O vacancy near the interface of an amorphous HfO2 layer on a WSe2 monolayer, 4.2 Å from interface 2 in a-HfO2, coordinated by 3 Hf | HSE06+D3(BJ) (remark: one site in one model; this method missed its lab check) | isotropic Hf-177 hyperfine coupling constant of the atom with the largest spin density, charge state +1 204.5 MHz
V_O + 2 H near the a-HfO2/a-SiO2 interface, at a depth of 0.3 Å in amorphous HfO2 from interface 1 | HSE06 (remark: one site in one model; this method missed its lab check) | isotropic Hf-177 hyperfine coupling constant of the atom with the largest spin density, charge state -1 66.3 MHz
O vacancy with added H near the amorphous HfO2/amorphous Al2O3 interface, at a depth of 0.1 Å in amorphous Al2O3 from interface 1 | HSE06 (remark: one site in one model; the passivant doesn't stay bonded at the defect; this method missed its lab check) | isotropic Hf-177 hyperfine coupling constant of the atom with the largest spin density, charge state +2 531.5 MHz
an O vacancy near the interface of amorphous HfO2 on amorphous InGa3Zn2O8, 2.0 Å into the amorphous HfO2 from interface 1, at a site bonded to 3 Hf + 1 Zn | HSE06 (remark: one site in one model; a charge may be bound only by the small cell; this method missed its lab check) | isotropic Hf-177 hyperfine coupling constant of the atom with the largest spin density, charge state +1 86.1 MHz